Simulation summary

Task: estimate the PBEsol result for the (001) surface of PdNi4Cu4 (space group I4/mmm) (7.1 Å film).
Answer: vacuum work function 4.92 eV